Simulation summary

Calculations on Nb<sub>4</sub>FeS<sub>8</sub> (space group P6<sub>3</sub>/mmc) with r2SCAN yield a density of states at the Fermi level of 0.35 per eV per atom.
Calculations on AlAu<sub>4</sub>Ti<sub>3</sub> (space group I4/mmm) with r2SCAN yield a density of states at the Fermi level of 0.43 per eV per atom.
Calculations on AuSrO<sub>2</sub> (space group Pmma) with r2SCAN yield a density of states at the Fermi level of 0.12 per eV per atom.
With r2SCAN, we obtain for Ca2Mg5Zn2Al (space group P4/mbm) a density of states at the Fermi level of 0.47 per eV per atom.